Simulation summary

Within GGA-PBE, Co$_{2}$MoSi$_{3}$ (Pmc2$_{1}$) is found to have a unit-cell parameter a of 3.442 angstrom, a lattice parameter b of 8.731 angstrom and a unit-cell parameter c of 5.144 angstrom.
Al$_{2}$In$_{2}$O$_{3}$S$_{3}$ (R3) (at p = 15 GPa) was studied in GGA-PBE, where its unit-cell parameter a equals 5.612 angstrom, its unit-cell parameter c equals 14.59 angstrom, its theoretical density equals 5.355 g/cc, its average nearest-neighbor distance equals 2.095 angstrom, its minimum first-shell distance around In equals 2.291 angstrom and its longest In–neighbour distance in the first coordination sphere equals 2.718 angstrom.